First-principles data

## WPd<sub>3</sub> intermetallic, thin (100)-oriented layer, ~9 Å slab cut parallel to {0001} of the hexagonal parent structure, with Au occupying the outermost Pd sites
GGA-PBEsol results
density of states within about 0.2 eV of the Fermi level: 0.763 states/eV per atom

## BaAgCuSb<sub>2</sub> (barium silver copper antimonide) in P4/nmm, (100) face, 4.7 Å thin film
r²SCAN results
density of states within about 0.2 eV of the Fermi level: 0.435 states/eV per atom

## LaIr<sub>2</sub>GaGe (lanthanum iridium gallium germanide) in P4/nmm, (100) face, 6.3 Å thin film
r2SCAN+D3(BJ) results
density of states within about 0.2 eV of the Fermi level: 0.515 states/eV per atom

## MnFeHfSi<sub>2</sub> (manganese iron hafnium silicide) in I-4m2, (100) face, 7.4 Å thin film
HLE17 results
density of states within about 0.2 eV of the Fermi level: 0.645 states/eV per atom
spin polarisation near the Fermi level: -6.94 %
largest spin moment on one atom: 3.656 μB

## TaRh intermetallic in P4/mmm, (101) face, 9.1 Å thin film
HISS+SOC results
remark: doubtful: the cells may differ in a second way, such as a distortion that only some of them made, so their differences needn't come from the stated change
density of states within about 0.2 eV of the Fermi level: 0.625 states/eV per atom

## AgCu<sub>4</sub>Al<sub>2</sub> intermetallic in I4/mmm, (100) face, 7.5 Å thin film
HISS results
density of states within about 0.2 eV of the Fermi level: 0.297 states/eV per atom

## Ir<sub>2</sub>Rh intermetallic in P-3m1, (0001) face, 13.2 Å thin film
GGA-PBEsol results
density of states within about 0.2 eV of the Fermi level: 1.247 states/eV per atom

## Zr2IrP in P21/m, (010) surface, 7.6 Å film
HSE results
density of states within about 0.2 eV of the Fermi level: 0.442 states/eV per atom

## PdNi<sub>5</sub> intermetallic in P-62m, (10-10) face, 11.3 Å thin film
r²SCAN results
density of states within about 0.2 eV of the Fermi level: 1.370 states/eV per atom
spin polarisation near the Fermi level: -78.52 %
largest spin moment on one atom: 0.939 μB

## MoRhPt intermetallic in I4mm, (110) face, 5.8 Å thin film
BEEF-vdW results
density of states within about 0.2 eV of the Fermi level: 1.301 states/eV per atom

## LiTiFePt intermetallic in F-43m
r2SCAN+rVV10 results
remark: doubtful
density of states within about 0.2 eV of the Fermi level: 1.010 states/eV per atom
mean Fermi velocity: 2.471 10⁵ m/s
spin polarisation near the Fermi level: -62.44 %
largest spin moment on one atom: 2.345 μB

## Ca<sub>2</sub>Pd<sub>3</sub>Sb<sub>2</sub> (calcium palladium antimonide) in C2/m, (100) face, 14.9 Å thin film
GGA-PBEsol results
density of states within about 0.2 eV of the Fermi level: 0.501 states/eV per atom